pristine Cu(111), surface Cu atom (bonded to 9 Cu, and to N of the adsorbate; 0.2 Å above the adsorbate-free surface's top heavy atom) beside intact adsorbed (3-aminopropyl)triethoxysilane, 0.67 nm⁻² coverage / r2SCAN on r2SCAN+rVV10 geometries / Q_Bader of Cu (ground state) 0.17 e / Bader charge on Cu in the core-hole state, including the charge of the hole 0.67 e
AlSc [Pm3̄m], Cu diffusion by exchange with a vacancy, substitutional on the Sc site, paired with V_Sc / r2SCAN / Bader charge of Cu in the lowest-energy configuration -1.23 e / magnetic moment of Cu in the lowest-energy state 0 μ_B / relaxation volume in the lowest-energy state -20.3 Å^3 / minimum Cu-Al distance in the ground state 2.62 Å / minimum Cu-Sc distance in the ground state 3.34 Å